Task: estimate the harmonic transition-state theory on rev-vdW-DF2 result for the surface reaction SiH<sub>4</sub>(ads) + Cl(ads) → SiH<sub>3</sub>(ads) + HCl(ads) on Co/Si-terminated CoSi<sub>2</sub>(110) (remark: this method missed its lab check on barriers; only an estimate, as no saddle converged; a reactant or product has no intact minimum).
Answer: log10 of the reverse rate constant in s⁻¹ at 300 °C, per site at unit coverages 7.9

Task: estimate the PBEsol result for HfO<sub>2</sub> in the tetragonal P42/nmc phase with 12.5% aluminum and 6.25% tungsten substitution on the cation sublattice (stress-free, Hf<sub>26</sub>Al<sub>4</sub>W<sub>2</sub>O<sub>64</sub> SQS supercell, one configuration) (remark: the same calculation in r2SCAN+rVV10 missed its lab check; the tetragonal cell is distorted, and is tetragonal only on average).
Answer: mean strain-clamped static permittivity, electronic plus ionic 32.1, ε<sub>min</sub>^S (static, smallest principal value) 19.1, intermediate principal component of the static permittivity tensor (clamped) 30.6 and largest principal static relative permittivity ε^S 46.5

Task: estimate the HSE06 ΔSCF on r2SCAN+rVV10 geometries result for a surface Si atom (bonded to 3 N, and to Cl of the adsorbate; 0.4 Å below the adsorbate-free surface's top heavy atom) beside intact adsorbed SiHCl3 on bare (0001) face of beta-Si<sub>3</sub>N<sub>4</sub> (adsorbate coverage of 0.67 per nm²) (remark: its lab check passed, but had no case like this; the surface is metastable, as it has a lower form; at best metastable, as a reacted form is lower).
Answer: Si 2p3/2 core-level binding energy (CLBE, from the surface's pre-adsorption vacuum level, aligned to one measured peak) 108.43 eV and Si 2p3/2 BE shift from the substrate signal 1.62 eV

Task: estimate the RPBE//r2SCAN+rVV10 result for the reaction O-Zr(OMe)3* + H2O → O-Zr(OH)(OMe)2* + MeOH (co-reactant's ligand exchange; following O-H* + Zr(OMe)4 → O-Zr(OMe)3* + MeOH; the grafted Zr is bonded to two O of the surface) on hydroxylated m-ZrO<sub>2</sub>(-111) slab carrying 4.5 bridging OH groups per square nanometre (lateral cell size 1.33 nm²) (remark: not checked against measurements).
Answer: reactant E<sub>ad</sub> (negative for exothermic adsorption) -0.47 eV, ΔE from infinitely separated reactants to infinitely separated products 0.10 eV, overall reaction energy at the most favourable site found (isolated reactants → isolated products) -0.09 eV, E(adsorbed products before desorption) − E(separated reactants) 0.04 eV and desorption energy of the gas-phase product 0.05 eV

Q: What does r2SCAN+rVV10 on r2SCAN geometries give for an extra Rh atom in amorphous Ge2As3Se5 (charge +1, Fermi level at mid-gap, mean over cells' lowest sites) (remark: not checked against measurements; a learned potential made the glass; the guest binds to a flaw of the glass in some cells)?
A: The solution energy referenced to bulk Rh is -0.16 eV and the insertion energy relative to an isolated Rh atom is -5.95 eV.

Task: estimate the optB88-vdW//rev-vdW-DF2 result for COOH/Rh(111) with 1.9 acac nm⁻² preadsorbed (1.57 nm² cell, acac: acetylacetonate) (remark: the same calculation in rev-vdW-DF2 missed its lab check on clean surfaces).
Answer: formation energy referenced to gas-phase H<sub>2</sub>O, CH<sub>4</sub> and H<sub>2</sub> 0.68 eV

Q: What does optB86b-vdW on r2SCAN geometries give for vacancy-assisted antimony migration in ruthenium monosilicide (space group Pm-3m) (at a Si lattice site with a paired Si vacancy, rich limits bounded by the pure elements or by spontaneously forming vacancies, no competing compounds included) (remark: the same calculation in r2SCAN missed its lab check; diffusion in real samples may be far faster)?
A: The E<sub>a</sub> for diffusion, equilibrium c<sub>v</sub>, Ru-rich is 2.06 eV and the E<sub>a</sub> for diffusion, equilibrium c<sub>v</sub>, Si-rich is 2.66 eV.

Task: estimate the r2SCAN-D4/SMD//B3LYP-D4 result for the aqueous cleavage of the Si-N bond of SiH3-NHSiH3 (a cluster model of hydrogen-rich nitride or polysilazane) by F⁻ (3 extra explicit H2O, [etchant] = 1 M, associative pathway) (remark: this method missed its lab check; rough, as its top isn't a saddle; ωB97M-V's Si-N barriers are far below those from measured etch rates).
Answer: log10 of the pseudo-first-order Eyring rate constant per bond in s⁻¹ at 25 °C and 1 mol/L etchant 0.0

Task: estimate the HSE06 result for the tungsten-silicon pair (W<sub>Hf</sub>–Si<sub>Hf</sub>) in baddeleyite-type hafnia (charge +1, spin 1/2, about C1 symmetry, nucleus: Si with 4 O at 1.64 to 1.71 Å, part of the defect, 3.82 Å from the atom with the most spin) (remark: the isotropic part lacks core polarization).
Answer: Si-29 contact hyperfine constant -0.50 MHz and ²⁹Si anisotropic hyperfine parameter b (with A∥ = a + 2b) -0.29 MHz

Q: What does optB88-vdW//rev-vdW-DF2 give for H<sub>2</sub>O<sub>2</sub>* decomposition to 2 OH* on the acetylacetonate-covered Mo(110) surface (2.3 ligands/nm²) (1.75 nm² cell, acac: acetylacetonate) (remark: the same calculation in rev-vdW-DF2 missed its lab check on clean surfaces' barriers; the layer rearranges into a lower form than its reference; the layer has a lower arrangement that the search missed; no saddle, as the path falls straight to the products; a reactant or product has no intact minimum)?
A: The E<sub>max</sub>(proposed path) − E(separately adsorbed products) is 5.00 eV.

Task: estimate the r2SCAN+rVV10 result for the (0001) face of α-quartz (SiO<sub>2</sub>), originally adsorbate-free and capped by Si-O-Si bridges, with 2.8 × 10¹⁴ O atoms/cm² each replaced by 2 Cl (A = 1.44 nm² per surface cell) (remark: a rebuilt layer, which a real surface needn't reach).
Answer: mean atoms-in-molecules (AIM) Bader charge after the modification for surface Si having 1 added Cl in its coordination shell 3.29 e and avg. Si-O back bond length, modified surface, intact bonds, surface Si with 1 added Cl 1.632 Å

Task: estimate the RPBE//r2SCAN+rVV10 result for the reaction 1/2 I2(g) → I(surface) on initially bare TiN(100), after adsorbing 11.2 I per nm² (0.71 nm² cell) (remark: not checked against measurements; a rebuilt layer, which a real surface needn't reach).
Answer: avg. reaction energy, zero to current coverage -0.42 eV and average reaction energy from 8.4 per nm² to this coverage 0.04 eV

Q: What does r2SCAN+rVV10 give for the ligand transfer O* + PCl3 → O-PCl2* + Cl*, which hands Cl to a top Ti atom (originally bonded to 5 O) on bare rutile TiO2(110) (1.15 nm² cell) (remark: its electronic state is in doubt; sensitive to the slab's thickness; the surface has already gained unpaired spins)?
A: The zero-point vibrational energy correction to the adsorption energy before reaction is 0.08 eV.

Task: estimate the r2SCAN result for a-In-Sb-O (In:Sb = 5:1) containing an H_i defect (site-averaged) (remark: a learned potential made the glass; not checked against measurements; the RPA puts such levels lower in energy).
Answer: E<sub>CBM</sub> − ε(+1/-1) (hydride only for q = -1) -1.57 eV

Task: estimate the TASK on r2SCAN geometries result for InAlP<sub>2</sub> (P-4m2) with a substitutional Ge concentration of 3.4×10²⁰/cm³ (3.12% of Al lattice sites) (ordered alloy, neutral dopants in a periodic supercell, undoped r2SCAN lattice parameters, without SOC) (remark: not checked against measurements).
Answer: computed mean height above the valence band edge of the minority-spin impurity band in the forbidden gap 2.30 eV, computed minimum energy E<sub>min</sub> of the impurity-derived minority-spin gap states (vs. VBM) 2.11 eV, computed energy from the top of the valence band to the top of the minority-spin impurity band within the bandgap 2.37 eV, percentage occupancy of the spin-down (minority) impurity band in the gap 1 %, in-gap IB weight on Ge (minority spin, ↓) 30 % and combined contribution of the sites adjacent to the Ge dopant to the spin-minority defect band in the gap 43 %

Q: What does ωB97M-V/SMD//B3LYP-D4 give for the first intermediate in the aqueous cleavage of the Si-O bond of Si(CH2OH)(OH)2-OSiH3 (a cluster model of a low-k film or a silane's monolayer) by HF with H3O⁺ (3 further explicit waters, etchant at 1 mol/L, its parts already together, associative path; at this point: adduct)?
A: The Wiberg bond index of the Si–O bond to the leaving group is 0.47, the IAO-derived charge of the silicon center is 1.82 e, the IAO charge on the leaving O is -0.99 e and the Wiberg bond order (WBO) of the new silicon–fluorine bond is 0.48.

Task: estimate the RPBE result for an isolated Co adatom on Ru(0001) with 25% Mo in the top layer (remark: not checked against measurements; the added element's arrangement is assumed).
Answer: adatom migration barrier for hopping in the most favorable direction 0.317 eV

Task: estimate the r2SCAN+rVV10 result for SiH3(NMe2) adsorbed on Co(0001), with a full layer of H in fcc hollows (associative (non-dissociative) adsorption at 1.19 nm⁻²).
Answer: shortest nonbonded distance from N of the adsorbed species to Co of the substrate surface 3.45 Å and largest-magnitude change in Si-N bond length on adsorption (signed) 0.011 Å

Q: What does HSE06 give for the manganese-calcium pair (Mn<sub>Ga</sub>–Ca<sub>Ga</sub>) in wurtzite gallium(III) nitride (space group P6<sub>3</sub>mc) (N↑ − N↓ equivalent to 3 μB at q = 0 and 4 μB at q = -1) (remark: such barriers missed their lab check, and real ones can be far lower)?
A: The classical electron-capture energy barrier from the crossing of the configuration-coordinate curves, initial charge 0 is 0.42 eV, the electron capture barrier from Marcus theory (initial charge state 0) is 0.54 eV and the Marcus-theory energy barrier to hole capture, initial charge -1 is 0.18 eV.

Task: estimate the r2SCAN result for an O atom (bonded to 3 Ga; 2.68 Å from the defect) at an O vacancy (charge +2; the missing O was bonded to 3 Ga; nearest metals Ga at 1.8 Å, Ga at 1.9 Å, Ga at 3.3 Å, Ga at 3.5 Å and Ga at 3.6 Å) in a-In-Ga-O (cation ratio In:Ga = 1:5) (remark: not checked against measurements; a learned potential made the glass; includes a lasting rearrangement of the glass; without the cell's charged background, about 0.2 eV higher per unit of positive charge; with the core hole its sign may differ).
Answer: O 1s XPS binding energy shift (initial-state approximation) referenced to the mean of all O sites in the defect-free film 0.48 eV and initial-state ΔBE(O 1s) vs. the same atom without the defect -0.03 eV

Task: estimate the HSE06 ΔSCF on r2SCAN+rVV10 geometries result for a Si atom (in C3H9Si; bonded to 3 C, and to O of the surface) of reacted SiHMe3 (split into C3H9Si (on O) and H (on La)) on bare hexagonal La2O3(0001) (coverage 0.83 per nm²) (remark: its lab check passed, but had no case like this; other products may be lower; a little less sure, as it converged slowly).
Answer: Si 2p3/2 core-level binding energy (CLBE, from the surface's pre-adsorption vacuum level, aligned to one measured peak) 105.49 eV

Task: estimate the r2SCAN+rVV10 result for Sr adatom on free-standing 1H-WS<sub>2</sub> monolayer with a WS_6 vacancy, one W removed with all six nearest S (activated state for permeation through the membrane).
Answer: vertical distance from the sheet midplane 0.00 Å, q<sub>Bader</sub>(Sr) 1.29 e, μ_Sr (Hirshfeld) 0.00 μB, spin moment of the whole cell (N↑ − N↓) 0.0 μB, closest Sr–W distance 3.18 Å and energy required to deform the sheet 0.23 eV

Q: What does HSE06 give for a scandium substitutional on molybdenum in 2H-molybdenum ditelluride (space group P6<sub>3</sub>/mmc) (remark: a charge may not be stable; not checked against measurements)?
A: The lowest value of q among the stable charge states is -3 e.

Q: What does DD-RSH-CAM give for a tantalum substitutional on germanium in Ge<sub>4</sub>SeS<sub>3</sub> (space group P-1) (ordered-alloy cell, site 2i, S coordination number 3, mean interatomic distance to these S atoms 2.44 Å)?
A: The emission linewidth at room temperature for electron capture by the +1 charge state is 0.25 eV.